Simulation summary

1. the reaction Al(CH3CH(CH2)CH3)3F* → Al(CH3CH(CH2)CH3)3* + F* on Al/Rh-terminated RhAl(110): rev-vdW-DF2 (remark: this method puts whole depositions too far uphill) reaction energy (each species adsorbed separately) 0.59 eV
2. Si(110) surface with each topmost Si atom bonded to one F atom, etch step (*Si)(*SiF)SiF2 + H(g) → (*Si)SiHF2 + *SiF• (H• breaking the Si-Si chain bond; once the site has reacted with 1 F2), simulation cell of 1.25 nm²: r2SCAN+rVV10 (remark: not checked against measurements) reaction energy (from the separated reactants to the product) -1.31 eV
3. amorphous SiOCN (hydrogen content 11 at.%, cell composition Si40O40N18C10H14), reaction Si-N + NH3 → Si-NH2 + H-N of one molecule with one Si-N bond, at one 1.75 Å bond picked for a low transition state and for a low product, with the attacked Si bonded to 2 O and 2 N, and the leaving N to 3 Si at angles of 125° and 126° to the bond: r2SCAN+rVV10 (remark: this method missed its lab check on reaction energies; the glass is a bond-switching model) reaction energy (from the free gas and the empty glass, negative if favourable) -1.08 eV
4. the reaction CH3C(CH2)OH* → CH3C(CH)OH* + H* on Rh(211): optB88-vdW//rev-vdW-DF2 (remark: not checked against measurements) reaction energy (each species adsorbed separately) 0.01 eV